compound	space group	system	method	remark	formation energy [eV/atom]
Sn4Zn4Te3Se5	Cmm2	Cmm2 order with 42% unlike pairs	BEEF-vdW	doubtful: it includes the strain energy of another functional's geometry	-0.4